DFT results

orthorhombic K$_2$AgSb (Cmcm), Ni$_{\mathrm{Ag}}$ defect
functional: r²SCAN+rVV10 with HSE06 band edges
charge-state transition level (0/1+) referenced to the VBM: 0.34 eV
charge-state transition level (0/1+) under the CBM: 1.35 eV
charge-state transition level (1−/0) referenced to the VBM: 1.50 eV
charge-state transition level (1−/0) under the CBM: 0.20 eV